Simulation summary

Ti₂V₂O₇ in Fd-3m, #227 was studied in PBEsol, where its net spin moment equals 0.35 μB per atom.
Within PBEsol, C8H6Te2 in P21/c (remark: doubtful: it includes the strain energy of another functional's geometry) is found to have a heat of formation of 0.24 eV atom⁻¹.
AlCrHf₄N₂ in P-6m2, #187 was studied in r2SCAN (remark: doubtful), where its V/N equals 15.0 Å³/atom.
Al₂NiCo in P4/mmm, #123 was studied in r2SCAN, where its V/N equals 11.5 Å³/atom.